formula; space group; system; theory; remark; result; expt.
perovskite strontium tin oxide; Pnma, No. 62; [001], [010] shear strain component = +3.6%; r2SCAN+D3(BJ)-ATM; -; "hole effective mass mh* harmonically averaged over directions 1.829 m₀; total energy per atom referenced to zero strain 4.792 meV atom⁻¹; tangential stress 3.233 GPa"; -
cubic double perovskite strontium aluminum niobate; -; -3% (001) biaxial strain; LMBJ; doubtful; hole effective mass mh* harmonically averaged over directions 1.335 m₀; -
ScPS4 (scandium thiophosphate); P-1, No. 2; (001)-plane biaxial strain: -2.25%, cell clamped out of plane; rMS-RPBEl; doubtful; hole effective mass mh* harmonically averaged over directions 1.204 m₀; -
RhSeBr; P3m1; -; rev-vdW-DF2; doubtful; hole effective mass mh* harmonically averaged over directions 1.013 m₀; -
Ba2SiS4 (barium orthothiosilicate); Ama2, No. 40; -; DFT-r2SCAN; -; hole effective mass mh* harmonically averaged over directions 1.302 m₀; -
YBa4SbSe8; Cmmm, No. 65; -; TASK; doubtful: the gap is so narrow that the bands may be inverted; hole effective mass mh* harmonically averaged over directions 0.964 m₀; -
CaGeTe2; P4/mmm, No. 123; -; vdW-DF-cx; doubtful; hole effective mass mh* harmonically averaged over directions 0.124 m₀; -
hexagonal zinc telluride; P6_3mc, No. 186; (10-10)-plane biaxial strain: -2.4%, cell clamped out of plane; DFT (LDA); -; hole effective mass mh* harmonically averaged over directions 0.219 m₀; unstrained ZnTe (F-43m): hole mass 0.65 m_e (298 K)
C7Cl5N; Pc; -; HSEsol; doubtful; hole effective mass mh* harmonically averaged over directions 3.060 m₀; -
CdGa4P4Se; Cm; -; DFT-r2SCAN; -; hole effective mass mh* harmonically averaged over directions 0.260 m₀; -
C4Cl6Ge2O4Ru; P2_1/c, No. 14; at a pressure of 2 GPa; r2SCAN+rVV10; doubtful; hole effective mass mh* harmonically averaged over directions 3.265 m₀; -
CoNaCs2C6N6; Fm-3m, No. 225; +2.4% (001) biaxial strain; GLLB-SC; doubtful; hole effective mass mh* harmonically averaged over directions 5.848 m₀; -